DFT results

| Compound | Space group | Case | experimental value | Functional | Computed energy gap [eV] |
|---|---|---|---|---|---|
| ThRhSi$_3$ | I4mm | - | band gap = 0 eV (tI10, a metal, no gap) | DFT-LDA | 0.0 |
| Sn$_2$Ge$_2$C | Cm | (010) facet, film thickness 3.9 Å | - | PBEsol+D3(BJ) | 0.6 |